Calculated properties

Ca3SnTe4 [P4/mmm] by r2SCAN => magnetic moment 0.0 μ_B/atom
Nb2Ru6B [Fm-3m] by linear response in r2SCAN => λ_ep 0.43
Zn3SbI3 [Pm] by r2SCAN+rVV10 => computed band gap 1.5 eV
Sc3AsTe2 [C2/m] by r2SCAN => calculated density 5.39 g/cc, energy relative to competing phases 40 meV/atom, atomisation energy per atom 4.68 eV/atom, density of states at the Fermi level 0.58 per eV per atom